formula, space group, case, functional, result
Hf3Ba3As2P4, P-1, -, HSE06 hybrid DFT, density of states within about 0.4 eV of the Fermi energy 0.102 states/eV per atom; mixing energy relative to BaHfAs2 and BaHfP2 in the R-3m structure 2.656 meV/atom
Heusler SnPd2Sc(110) surface, -, t_film = 11.5 Å, HSE06 hybrid DFT, E_vac − EF 3.96 eV